DFT results

Within WC, Ca₂Cd₃Se₄Te (Cm, no. 8) (remark: doubtful: it includes the strain energy of another functional's geometry) is found to have an energy of mixing from Ca5Se4Te and Cd5Se4Te in the I4/m structure of 14.38 meV/atom.